Simulation summary

Within r2SCAN, Fe₂TaAl (P4/mmm) is found to have a modulus of rigidity (G) of 115 GPa and a tensile modulus of 279 GPa.
Fe₂Co₅ (C2/m) was studied in r2SCAN, where its modulus of rigidity (G) equals 113 GPa and its tensile modulus equals 285 GPa.
Within r2SCAN, SrIr2In5 (Immm) is found to have a modulus of rigidity (G) of 28 GPa and a tensile modulus of 74 GPa.
Within r2SCAN+rVV10, Hf₁₅SiO₃₂ (P4̄m2) is found to have a modulus of rigidity (G) of 65 GPa and a tensile modulus of 176 GPa.
KBiP₂S₆ (P2₁) was studied in r2SCAN+rVV10, where its modulus of rigidity (G) equals 13 GPa and its tensile modulus equals 32 GPa.
Within r2SCAN+rVV10, AgIn₃As₂Se₂ (P4̄m2) is found to have a modulus of rigidity (G) of 18 GPa and a tensile modulus of 50 GPa.
Al2Se2S (Cc) was studied in r2SCAN, where its modulus of rigidity (G) equals 24 GPa and its tensile modulus equals 57 GPa.
Within r2SCAN, Mn₅Ni₈Sn₃ (R3̄m) is found to have a modulus of rigidity (G) of 40 GPa and a tensile modulus of 109 GPa.
Within r2SCAN, SrB₂O₄ (Pbcn) is found to have a modulus of rigidity (G) of 39 GPa and a tensile modulus of 100 GPa.
CaPbSe₂ (P4/mmm) was studied in r2SCAN+rVV10, where its modulus of rigidity (G) equals 31.3 GPa and its tensile modulus equals 79 GPa.
LiPtAl₂ (Fm3̄m) was studied in PBEsol, where its modulus of rigidity (G) equals 67 GPa and its tensile modulus equals 173 GPa.
CaSiO₃ (P2₁/c) was studied in r2SCAN, where its modulus of rigidity (G) equals 48 GPa and its tensile modulus equals 124 GPa.
Within r2SCAN+rVV10, ErNbN₂ (P6₃/mmc) is found to have a modulus of rigidity (G) of 182 GPa and a tensile modulus of 444 GPa.
Within r2SCAN+U, PrMnO₄ (I4₁/amd) is found to have a modulus of rigidity (G) of 38 GPa and a tensile modulus of 103 GPa.
2H delafossite AgAlO₂ was studied in r2SCAN+rVV10, where its modulus of rigidity (G) equals 63 GPa and its tensile modulus equals 170 GPa.
Within r2SCAN, Na₂Ca₃Al₂F₁₄ (I2₁3) is found to have a modulus of rigidity (G) of 29 GPa and a tensile modulus of 76 GPa.